Computed values

Calculations on an O atom (bonded to 3 In and 1 Zn; 2.69 Å from the defect) at an O vacancy holding two H (charge 0; as two H on metals; the missing O was bonded to 3 In and 1 Ga; nearest metals Ga at 1.9 Å, In at 2.3 Å, In at 2.4 Å, In at 2.8 Å and In at 3.6 Å) in low-density non-crystalline InGaZnO<sub>4</sub> (mass density 5.53 g/cm³) with LAK on r²SCAN geometries (remark: such values missed their lab check; a learned potential made the glass; includes a lasting rearrangement of the glass) yield a quadrupole coupling C_Q of ¹⁷O of 2.91 MHz.